Compound & Space group & System & Method & Remark & Result \\
\hline
an adlayer of CO on N/Ti-terminated TiN(100) & - & 1.07 nm² cell & RPBE//rev-vdW-DF2 & not checked against measurements; the surface itself rearranges; a forced packing, past saturation & average adsorption energy per adsorbate at a coverage of 14.9 nm⁻² (negative if bound) 0.39 eV \\
amorphous SiO2 with 4.1 OH per nm² & - & band of the O-H stretch of OH bonded to Si (one mode per cell) at the reacting site after the step O-H* + O-SiMe2(NMe2)* → (O)2SiMe2* + HNMe2 (earlier: SiMe2(NMe2)2 binds at O-H and loses NMe2 as HNMe2), 1.5 nm² cell & rev-vdW-DF2 & such values missed their lab check in r2SCAN+rVV10; one small patch, and a learned potential made the glass; the product may have lower forms & band position (harmonic approximation) 3715 cm-1 \\
amorphous gallium zinc oxide (1:1 Ga:Zn) with one O replaced by F & - & at an O site with original bond lengths of 1.84 and 1.86 Å (Ga–O) and 1.94 Å (Zn–O), EF at the CBM, relative to ½F2 and ½O2 & HSE06 & a learned potential made the glass; not checked against measurements; one site in one model & defect formation energy E^f[X^q] for q = +1 0.05 eV; defect formation energy E^f[X^q] for q = -1 0.78 eV \\
indium zinc oxide (amorphous, 1 In per 3 Zn) & - & Zn atom (bonded to 4 O; 1.88 Å from the defect) at an O vacancy (charge +2; the missing O was bonded to 1 In and 3 Zn; nearest metals Zn at 1.9 Å, In at 2.6 Å, Zn at 2.7 Å, Zn at 2.7 Å and Zn at 3.1 Å) & HSE06 on r²SCAN geometries & such values missed their lab check; a learned potential made the glass; the sign means little, as η is near 1 & zinc-67 quadrupolar coupling C_Q -12.6 MHz \\
wurtzite gallium mononitride & - & Sc–vacancy complex (Sc_Ga–v_Ga), total magnetic moment 1 μB for q = -2 and 0 μB for q = -3 & DD-r²SCAN & from an extrapolated curve; such barriers missed their lab check, and real ones can be far lower & classical hole capture barrier at charge -3 from the configuration coordinate diagram 1.81 eV \\
zinc-blende boron monoarsenide & - & interstitial Mo & r²SCAN with HSE06 band edges & a lower state may be missing; less sure for a partly filled d or f shell & (0/+1) defect level above the top of the valence band 0.57 eV; (0/+1) defect level below the bottom of the conduction band 1.26 eV \\
gas-phase reaction Nb3F15 → 3 NbF5 & - & - & CCSD(T)//PBE0-D3(BJ) & not checked against measurements & dissociation enthalpy ΔH_diss at 298 K 208.9 kJ mol⁻¹ \\
amorphous HfO2 with 6.7 OH per 100 Å² of surface & - & reaction [C4H9S]* + HfCp2Cl2 → Cl* + [C4H9S]Hf(C5H5)2Cl (HfCp2Cl2 = dichlorobis(cyclopentadienyl)hafnium) at a full inhibitor layer of butanethiol (bound by BuSH + OH* → C4H9S* + H2O; 3.3 per nm²), less one molecule per cell,, cell footprint 1.19 nm² & ωB97M-V//r²SCAN+rVV10 & not checked against measurements; one patch of a glass that a learned potential made & net reaction energy with reactants and products at infinite separation 0.67 eV \\
SrTiO3–CaZrO3 perovskite superlattice with (111) orientation & - & 2 and 2 cation planes in turn, stress-free, space group R3, pseudocubic axes a ≤ b ≤ c & LDA & not checked against measurements; the cell is polar, so this may be a frozen ferroelectric's response; omits the quantum motion that keeps real SrTiO3 non-polar & point-charge polarization with formal ionic charges 32.9 μC/cm2 \\
single Ca atom on freestanding monolayer 1H-WS2 with a V_W defect & - & adsorbed state, 80-atom supercell of the sheet & r²SCAN+rVV10 & - & energy of the highest occupied state referenced to the atom-side vacuum level -4.51 eV; absolute LUMO level on the vacuum scale, atom side -4.13 eV \\
Cu2O(100) with 5.6 bridging OH/nm² (model of native copper oxide) & - & reaction O-H* + HfCl4 → O-HfCl3* + HCl at a full inhibitor layer of acetylacetone (enol) (bound by Hacac + OH* → C5H7O2* + H2O; 2.8 per nm²), supercell area 1.43 nm², p_gas = 10 Pa & transition-state theory on HSE06-D3(BJ)//r²SCAN+rVV10 & not checked against measurements; with estimated vibrations & activation energy for reaction out of the adsorbed state from the Arrhenius equation at 250 °C 0.88 eV; log10 of the first-order rate constant for reaction of the adsorbed species, in s⁻¹, at 250 °C 3.5; log10(k_rev/s⁻¹) at 250 °C 11.8; log10 of the reactive uptake coefficient at 250 °C -9.9 \\
In-Ga-Zn oxide (amorphous, 10:1:1 metal atomic ratio) & - & In atom (neighbours O at 2.08, 2.08, 2.09, 2.20 and 2.21 Å; nearest metal Zn at 3.02 Å; 4.16 Å from the defect) at an O vacancy (charge +1; the missing O was bonded to 2 Ga and 1 Zn; nearest metals Ga at 1.8 Å, Ga at 1.9 Å, Zn at 2.1 Å, Ga at 3.2 Å and In at 3.5 Å) & LAK on r²SCAN geometries & a learned potential made the glass; it may ionize in a larger cell; this form is never the stable one in HSE06 & s-like net spin within the atom's PAW radius 0.005 electrons; p-projected spin density integrated over the atomic PAW sphere 0.004 electrons; on-site d spin population (PAW sphere) 0.001 electrons \\
nickel monoaluminide (NiAl) & Pm-3m & W substituting for Al at the (112) antiphase boundary, 1/2[11-1] translation across the fault plane & r2SCAN & not checked against measurements & segregation energy at the site closest to the fault plane (negative = bound) -0.541 eV \\
rearranged configuration of the OH-covered amorphous Al2O3 surface after exchange of 3.6 OH groups per nm² for Cl & - & simulation cell with a 1.11 nm² cross-section parallel to the surface & HSE06//r²SCAN+rVV10 & a rebuilt layer, which a real surface needn't reach; one patch of a glass that a learned potential made & Ev of the slab's upper half relative to E_vac -8.28 eV; LUMO energy of the top half of the slab with respect to the vacuum level -2.89 eV \\
Σ = 13 (431)[-111] symmetrical tilt grain boundary decorated with carbon in face-centred cubic Cu & - & interstitial dopant, areal concentration 1.02×10¹⁸ m⁻² & PBEsol + Landauer transport & the same calculation in r2SCAN missed its lab check on pure metals' clean boundaries; the solute changed the boundary's structure; may not be converged & increase in resistance-area product over the clean boundary 0.113 fΩ m²; RA product 0.254 fΩ m²; average reflection probability R 22.7 %; area-normalized Landauer conductance 0.8947 ×10¹⁵ S/m² \\
pristine iridium (111) substrate & - & O atom (in C6H5CoO; bonded to C) of the adsorbed product of the step CoCp(CO)2 → Co(C5H5)(CO)* + CO*, adsorbed at a surface density of 0.98 × 10¹⁴ per cm² & r²SCAN ΔSCF on r²SCAN+rVV10 geometries & its lab check passed, but had no case like this; the product may have lower forms & O 1s core-level binding energy (CLBE, Fermi-level reference, aligned to one measured peak) 530.95 eV \\